Computed values

wakefieldite (yttrium orthovanadate), temperature: 600 by Boltzmann equation in the hybrid HSE06 => direction-averaged lattice thermal conductivity κ_lat at 600 K from the HSE06 phonon BTE 4.55 W/m·K, κL along the lowest-κ direction at 600 K (HSE06, BTE) 3.92 W/m·K, max-to-min anisotropy ratio of the phonon thermal conductivity at 600 K from HSE06 BTE calculations 1.48, average phonon broadening relative to mode frequency at 600 K from the BTE with the HSE06 hybrid functional 3.99 %, off-diagonal fraction κOD/κL at 600 K from phonon Boltzmann transport at the HSE06 level 13.50 %
andalusite (Al2SiO5), temperature: 600 by Boltzmann equation in the hybrid HSE06 => direction-averaged lattice thermal conductivity κ_lat at 600 K from the HSE06 phonon BTE 5.33 W/m·K, κL along the lowest-κ direction at 600 K (HSE06, BTE) 3.66 W/m·K, max-to-min anisotropy ratio of the phonon thermal conductivity at 600 K from HSE06 BTE calculations 1.87, average phonon broadening relative to mode frequency at 600 K from the BTE with the HSE06 hybrid functional 4.70 %, off-diagonal fraction κOD/κL at 600 K from phonon Boltzmann transport at the HSE06 level 24.11 %